Calculated properties

Mg$_4$CuGa (space group I422), -3% equibiaxial strain in (100) by PET-MAD-S 1.6 (machine-learned potential) => strain energy per atom 9.635 meV/atom, avg. in-plane stress (+ = tension) -2.950 GPa
Li$_2$Nb$_2$Se$_3$S (space group P3m1), +1.5% uniaxial deformation along [11-20] by GGA-PBEsol => strain energy per atom 1.754 meV/atom, uniaxial stress (tension positive) 2.169 GPa
Co$_2$SbAsS$_2$ (space group P2$_1$), +3% strain along the [001] axis, no transverse cell relaxation by DFT-LDA => strain energy per atom 13.06 meV/atom, uniaxial stress (tension positive) 9.115 GPa
Hg$_2$Zn$_4$S$_3$Se$_3$ (space group P3m1), -1% uniaxial deformation along [0001] by DFT-LDA => strain energy per atom 0.732 meV/atom, uniaxial stress (tension positive) -0.993 GPa